Computed values

Q: What does r2SCAN give for Ti$_{4}$Pt$_{4}$In$_{2}$BiSb (I$\bar{4}$, tetragonal) (+1.5% uniaxial strain along [110]) (remark: doubtful)?
A: The mean high-frequency relative permittivity is 20.30 and the zero-frequency electronic refractive index (directional average) is 4.505.

Task: estimate the PBEsol result for RbAlSi (P63/mmc) (remark: doubtful).
Answer: mean high-frequency relative permittivity 15.73 and zero-frequency electronic refractive index (directional average) 3.966

Task: estimate the PBEsol result for Na$_{3}$AsS$_{4}$ (Pmn2$_{1}$, orthorhombic).
Answer: mean high-frequency relative permittivity 3.538 and zero-frequency electronic refractive index (directional average) 1.881

Task: estimate the PBEsol result for Cs$_{4}$CuBr$_{3}$ (cesium copper bromide) (Cmmm, orthorhombic).
Answer: mean high-frequency relative permittivity 3.069 and zero-frequency electronic refractive index (directional average) 1.752

Q: What does PBEsol give for Sc$_{3}$Tl$_{2}$InS$_{6}$ (scandium thallium indium sulfide) (C2/m, monoclinic) (remark: doubtful)?
A: The mean high-frequency relative permittivity is 9.971 and the zero-frequency electronic refractive index (directional average) is 3.158.

Task: estimate the PBEsol result for MgZn$_{3}$Se$_{4}$ (magnesium zinc selenide) (Pm, monoclinic) (on the lattice of MgZn3S4).
Answer: mean high-frequency relative permittivity 6.506 and zero-frequency electronic refractive index (directional average) 2.551

Q: What does PBEsol give for Sr4In6O12Te (I-43m) (remark: doubtful)?
A: The mean high-frequency relative permittivity is 3.602 and the zero-frequency electronic refractive index (directional average) is 1.898.

Task: estimate the LDA result for Cu$_{2}$ZnI$_{2}$Cl$_{2}$ (Cmm2, orthorhombic).
Answer: mean high-frequency relative permittivity 5.216 and zero-frequency electronic refractive index (directional average) 2.284

Q: What does LDA give for SrMgAsBr (P4/nmm)?
A: The mean high-frequency relative permittivity is 7.598, the zero-frequency electronic refractive index (directional average) is 2.756 and the optical birefringence (extraordinary minus ordinary) is -0.412.

Task: estimate the r2SCAN result for Zn$_{2}$GeSiSbP$_{3}$ (P1, triclinic) (on the lattice of Zn2SnSiSbP3) (remark: doubtful).
Answer: mean high-frequency relative permittivity 12.18 and zero-frequency electronic refractive index (directional average) 3.490

Task: estimate the PBEsol result for ScInS$_{2}$ (scandium indium sulfide) (P6$_{3}$/mmc, hexagonal) (remark: doubtful).
Answer: mean high-frequency relative permittivity 11.69 and zero-frequency electronic refractive index (directional average) 3.419

Task: estimate the PBEsol result for Cd$_{3}$PbSeTe$_{3}$ (R3m, rhombohedral) (remark: doubtful).
Answer: mean high-frequency relative permittivity 9.151 and zero-frequency electronic refractive index (directional average) 3.025

Q: What does r2SCAN give for Ca$_{2}$SF$_{2}$ (I4/mmm, tetragonal)?
A: The mean high-frequency relative permittivity is 3.608, the zero-frequency electronic refractive index (directional average) is 1.899 and the optical birefringence (extraordinary minus ordinary) is -0.157.

Q: What does r2SCAN+D3(BJ) give for Ag$_{2}$ScBO$_{4}$ (I$\bar{4}$, tetragonal)?
A: The mean high-frequency relative permittivity is 4.583 and the zero-frequency electronic refractive index (directional average) is 2.141.

Q: What does PBEsol give for AuPbTeF (P4/nmm, tetragonal) (at 6 GPa) (remark: doubtful: two programs disagree under PBEsol)?
A: The mean high-frequency relative permittivity is 17.74 and the zero-frequency electronic refractive index (directional average) is 4.212.

Q: What does r2SCAN give for Lu$_{2}$TaNbO$_{8}$ (lutetium tantalum niobium oxide) (P2, monoclinic)?
A: The mean high-frequency relative permittivity is 4.553 and the zero-frequency electronic refractive index (directional average) is 2.134.